According to DFT (LDA), Sn6SiS2O6 (R3m) (remark: doubtful: it includes the strain energy of another functional's geometry) has a ΔE_mix vs. F-43m Sn6SiO8 and F-43m Sn6SiS8 of 14.48 meV per atom.